bare Cu(110), surface Cu atom (bonded to 12 Cu; 2.5 Å below the surface's top heavy atom; one of 12 alike) by PBEsol ΔSCF on r²SCAN+rVV10 geometries -> Cu 2p3/2 core-level binding energy (CLBE, Fermi-level reference, aligned to one measured peak) 932.77 eV, Cu 2p3/2 chemical shift referenced to the substrate's own Cu 2p3/2 line -0.04 eV